Calculated properties

A neutral Cd vacancy (site 1 of 3) in MgCd3Hg2Te6 in P3m1 (36-atom cell) was studied in PBEsol (remark: doubtful), where its net spin moment of the cell equals 0.389 μB and its largest spin moment on one atom equals 0.055 μB.

Within r2SCAN, a neutral I vacancy (site 2 of 2) in Rb4AuI2Cl in P2/m (32-atom cell) is found to have a net spin moment of the cell of 1 μB and a largest spin moment on one atom of 0.021 μB.

Antimony incorporated on the lead sublattice in tetragonal perovskite O<sub>3</sub>PbTi (1 in 8) was studied in r2SCAN+rVV10 (remark: doubtful), where its net spin moment of the cell equals 1 μB.

Within r2SCAN, I substituting for Po in FrYPo2 in P63/mmc (6.25% I) (remark: doubtful) is found to have a net spin moment of the cell of 0.333 μB and a largest spin moment on one atom of 0.043 μB.

Germanium incorporated on the aluminum sublattice in AlCuS<sub>4</sub>Zn<sub>2</sub> in I-42m (1 in 5) was studied in r2SCAN, where its net spin moment of the cell equals 1 μB and its largest spin moment on one atom equals 0.172 μB.

Within AM05, Au substituting for In in InN in F-43m (1 in 27) is found to have a net spin moment of the cell of 2 μB and a largest spin moment on one atom of 0.494 μB.

Within PBEsol+SOC, tantalum incorporated on the yttrium sublattice in 2H delafossite CuO<sub>2</sub>Y (12.5% Ta) (remark: doubtful) is found to have a net spin moment of the cell of 0.219 μB, a largest spin moment on one atom of 0.281 μB and a largest orbital moment on one atom, in size of 0.001 μB.

A neutral Zn vacancy (site 3 of 5) in Mg2HgZn5S8 in P3m1 (64-atom cell) was studied in mBEEF (remark: doubtful), where its net spin moment of the cell equals 2 μB.

Sulfur incorporated on the fluorine sublattice in Cl<sub>2</sub>FRb in Cm (1 in 9) was studied in PBEsol, where its net spin moment of the cell equals 1 μB and its largest spin moment on one atom equals 0.338 μB.

As substituting for Se (site 1 of 2) in a sheet of ZrSe2I2 (1 in 12) was studied in WC, where its net spin moment of the cell equals 1 μB and its largest spin moment on one atom equals 0.355 μB.

Within r2SCAN, a neutral silicon vacancy defect (site 1 of 2) in O<sub>2</sub>Si in Pmma (36-atom cell) is found to have a net spin moment of the cell of 4 μB and a largest spin moment on one atom of 0.833 μB.

W substituting for Bi (3-fold site) in laitakarite (Bi4Se3) in R-3m (1 in 16) was studied in Hartree-Fock, where its net spin moment of the cell equals 3 μB and its largest spin moment on one atom equals 2.815 μB.

Arsenic incorporated on the sulfur sublattice (next to 3 Pb and 2 Sn) in Pb<sub>3</sub>S<sub>4</sub>Sn in Amm2 (1 in 12) was studied in HSE06 (remark: doubtful), where its net spin moment of the cell equals 0.250 μB and its largest spin moment on one atom equals 0.040 μB.

Within PBEsol, nitrogen incorporated on the oxygen sublattice (site 2 of 3) in O<sub>6</sub>Ta<sub>2</sub>Zn in Imm2 (1 in 24) is found to have a net spin moment of the cell of 1 μB and a largest spin moment on one atom of 0.582 μB.

Sulfur incorporated on the arsenic sublattice (next to 4 Al) in Al<sub>2</sub>AsGaSb<sub>2</sub> in P3m1 (1 in 8) was studied in r2SCAN+D3(BJ)-ATM (remark: doubtful), where its net spin moment of the cell equals 0.387 μB and its largest spin moment on one atom equals 0.022 μB.

Manganese incorporated on the zinc sublattice in orthorhombic N<sub>2</sub>SiZn in Pna2<sub>1</sub> (1 in 8) was studied in PBEsol, where its net spin moment of the cell equals 5 μB and its largest spin moment on one atom equals 3.928 μB.

Within r2SCAN, arsenic incorporated on the tellurium sublattice in ordered CuAlS<sub>1.5</sub>Te<sub>0.5</sub> in C2 (1 in 4) is found to have a net spin moment of the cell of 0.938 μB and a largest spin moment on one atom of 0.167 μB.

Within PBEsol, a neutral In vacancy in In2STe2 in Cm (35-atom cell) (remark: doubtful: the moment doesn't fit the electron count, so bands are partly filled on this k-mesh) is found to have a net spin moment of the cell of 0.541 μB and a largest spin moment on one atom of 0.120 μB.

Tin incorporated on the aluminum sublattice in AlBr<sub>4</sub>Cu in P-42c (1 in 4) was studied in SCAN0 (remark: doubtful), where its net spin moment of the cell equals 0.000 μB and its largest spin moment on one atom equals 0.000 μB.

A neutral titanium vacancy defect in a sheet of Se<sub>10</sub>Sn<sub>2</sub>Ti<sub>2</sub>Zr (30-atom cell) was studied in r2SCAN (remark: doubtful), where its net spin moment of the cell equals 2 μB.

Antimony incorporated on the vanadium sublattice in O<sub>4</sub>TiV in Pca2<sub>1</sub> (1 in 8) was studied in HSE06, where its net spin moment of the cell equals 8 μB and its largest spin moment on one atom equals 1.593 μB.

A neutral gallium vacancy defect in Al<sub>5</sub>As<sub>2</sub>GaSb<sub>4</sub> in P3m1 (48-atom cell) was studied in r2SCAN (remark: doubtful: the moment doesn't fit the electron count, so bands are partly filled on this k-mesh), where its net spin moment of the cell equals 0.778 μB and its largest spin moment on one atom equals 0.169 μB.

Ge substituting for Ga in Ga2Se2Te in I41md (1 in 16) was studied in LDA (remark: doubtful), where its net spin moment of the cell equals 0.499 μB and its largest spin moment on one atom equals 0.157 μB.

Selenium incorporated on the sulfur sublattice (site 1 of 2) in Mg<sub>5</sub>MnS<sub>6</sub> in C2/m (16.7% Se) was studied in LDA+U, where its net spin moment of the cell equals 5 μB and its largest spin moment on one atom equals 4.521 μB.

A neutral hydrogen interstitial in ordered K<sub>1.5</sub>Na<sub>0.5</sub>ZnSn in Pm (32-atom cell) was studied in r2SCAN (remark: doubtful), where its net spin moment of the cell equals 0.250 μB and its largest spin moment on one atom equals 0.014 μB.

Cd substituting for Na in KNaSmTaO5 in P4/nmm (1 in 4) was studied in r2SCAN+SOC, where its net spin moment of the cell equals 20.91 μB, its largest spin moment on one atom equals 5.003 μB and its largest orbital moment on one atom, in size equals 0.568 μB.

N substituting for O in a sheet of CdSn2O2Br2 (16.7% N) was studied in r2SCAN, where its net spin moment of the cell equals 1 μB and its largest spin moment on one atom equals 0.304 μB.

Niobium incorporated on the indium sublattice in GaInS<sub>3</sub> in P6<sub>1</sub> (1 in 6) was studied in r2SCAN, where its net spin moment of the cell equals 2 μB and its largest spin moment on one atom equals 1.225 μB.

A neutral hydrogen interstitial in MnNiO<sub>6</sub>Y<sub>2</sub> in C2/m (40-atom cell) was studied in GAM, where its net spin moment of the cell equals 21 μB and its largest spin moment on one atom equals 3.146 μB.

A neutral P vacancy in AsP3 in R3 (36-atom cell) was studied in r2SCAN, where its net spin moment of the cell equals 1 μB and its largest spin moment on one atom equals 0.304 μB.

Within EV93, a neutral Ge vacancy (next to 1 Ni, 3 Pt and 6 Ti) in Ti4Pt3NiGe4 in Amm2 (24-atom cell) (remark: doubtful) is found to have a net spin moment of the cell of 0.281 μB and a largest spin moment on one atom of 0.064 μB.

Within mBJ, tin incorporated on the antimony sublattice in O<sub>4</sub>SbSc in I4<sub>1</sub>md (1 in 4) is found to have a net spin moment of the cell of 1 μB and a largest spin moment on one atom of 0.397 μB.